Computed values

[r2SCAN] Sc2Hf3MoN6 (space group C2/m), (10-1) surface: surface formation energy = 1.60 J m-2
[r2SCAN] Zr2O3Se(10-1) surface (space group P2_1): surface formation energy = 0.77 J m-2